Task: estimate the r2SCAN+rVV10 result for trigonal BFHf (No. 164).
Answer: net magnetic moment μ 0.00 Bohr magnetons per atom

Task: estimate the r2SCAN result for orthorhombic thorium nickel antimonide ThNiSb (No. 62).
Answer: net magnetic moment μ 0.00 Bohr magnetons per atom

Task: estimate the r2SCAN+rVV10 result for rhombohedral manganese uranate (No. 166).
Answer: net magnetic moment μ 0.00 Bohr magnetons per atom

Task: estimate the PBE result for tetragonal cesium tantalum telluride Cs3TaTe4 (No. 114).
Answer: net magnetic moment μ 0.00 Bohr magnetons per atom

Task: estimate the r2SCAN+rVV10 result for monoclinic barium strontium hafnium telluride BaSrHf2Te6 (No. 11).
Answer: net magnetic moment μ 0.00 Bohr magnetons per atom

Task: estimate the r2SCAN result for trigonal calcium aluminum carbide CaAl2C2 (No. 164).
Answer: net magnetic moment μ 0.00 Bohr magnetons per atom

Q: What does r2SCAN give for rhombohedral B2K2MnO6 (No. 166)?
A: The net magnetic moment μ is 0.00 Bohr magnetons per atom.

Q: What does r2SCAN give for cubic calcium mercury germanide Ca2HgGe (No. 225)?
A: The net magnetic moment μ is 0.00 Bohr magnetons per atom.

Task: estimate the r2SCAN+rVV10 result for rhombohedral Eu2IP (No. 166) (remark: the magnetic order is undecided).
Answer: net magnetic moment μ 3.50 Bohr magnetons per atom

Q: What does r2SCAN+rVV10 give for trigonal lithium tin selenide LiSnSe2 (No. 164)?
A: The net magnetic moment μ is 0.00 Bohr magnetons per atom.

Q: What does r2SCAN give for monoclinic lanthanum magnesium beryllium hydride LaMgBeH7 (No. 8)?
A: The net magnetic moment μ is 0.00 Bohr magnetons per atom.

Task: estimate the PBE result for AuCu3-type Pt3Y.
Answer: net magnetic moment μ 0.00 Bohr magnetons per atom